Calculated properties

With transition-state theory on r2SCAN+rVV10, we obtain for the reaction La-O + H2 → La-H + H-O of one molecule with one La-O bond in amorphous LaAlO3 (at one 2.5 Å bond picked as typical, with the attacked La bonded to 8 O, and the leaving O to 1 Al and 3 La at angles of 92°, 98° and 104° to the bond) (remark: not checked against measurements; a learned potential made the glass; other bonds change too; the search is unsure in glasses with a metal; leaves out any barrier to the bond's final parting; includes a lasting rearrangement of the glass; no tunnelling or back reaction) a reaction rate per bond at 400 °C in equilibrium with a gas reservoir at 1 bar (log10 of the value in s⁻¹) of -7.6 and a reaction rate per bond at 900 °C in equilibrium with a gas reservoir at 1 bar (log10 of the value in s⁻¹) of -1.5.